With RPBE//r2SCAN+rVV10, we obtain for the reaction O-H* + O-Mg(C5H5)* → (O)2Mg* + CpH (later ligand exchange; following O-H* + MgCp2 → O-Mg(C5H5)* + CpH; the grafted Mg is bonded to one O and one OH of the surface) on α-cristobalite SiO₂(101) with a single-silanol density of 4.9 nm⁻² (1.63 nm² cell) (remark: r2SCAN+rVV10 missed its lab check on barriers; a lower path may exist; may be largely strain) a barrier height ΔE‡ of 0.52 eV, a transition-state energy relative to the adsorbed products of 0.45 eV and an overall ΔE‡ including the desorption step (greatest rise from any state to any that follows it) of 0.52 eV.